Computed values

hydroxyl-covered monoclinic ZrO$_{2}$(001) with a bridging OH density of 7.5 × 10¹⁴ cm⁻², surface Zr atom (bonded to 6 O, and to N of the adsorbate; 1.0 Å below the adsorbate-free surface's top heavy atom) beside the adsorbed product of the step O-H* + O-Hf(NEtMe)3* → (O)2Hf(NEtMe)2* + HNEtMe (earlier: Hf(NEtMe)4 binds at O-H and loses NEtMe as HNEtMe), adsorbed at a surface density of 0.93 × 10¹⁴ per cm²; r²SCAN on r²SCAN+rVV10 geometries (remark: the product may have lower forms); Zr Bader charge (ground state) 2.64 e; Bader charge on Zr in the core-hole state, including the charge of the hole 2.67 e